First-principles data

gas-phase dissociative ionization e⁻ + Co(NMe2)2 → Co(NMe2)⁺ + NMe2 + 2 e⁻ | CCSD(T)//ωB97X-D3(BJ) (remark: not checked against measurements) | thermochemical reaction threshold ΔE(0 K): 9.96 eV
gas-phase dissociative ionization e⁻ + SeMe(OtBu) → Se(OtBu) + CH3⁺ + 2 e⁻ | r2SCAN-D4//ωB97X-D3(BJ) (remark: not checked against measurements) | thermochemical reaction threshold ΔE(0 K): 12.45 eV
gas-phase dissociative electron attachment e⁻ + Ni(OH)(dmamp) → Ni(OH) + dmamp⁻, dmamp: 1-dimethylamino-2-methyl-2-propoxo | r2SCAN-D4//ωB97X-D3(BJ) (remark: not checked against measurements) | thermochemical reaction threshold ΔE(0 K): 2.77 eV
the gas-phase ion-pair formation e⁻ + SeCl(NiPr2) → SeCl⁻ + NiPr2⁺ (rearranged) + e⁻ | B2GP-PLYP-D3(BJ)//ωB97X-D3(BJ) (remark: not checked against measurements) | thermochemical reaction threshold ΔE(0 K): 4.59 eV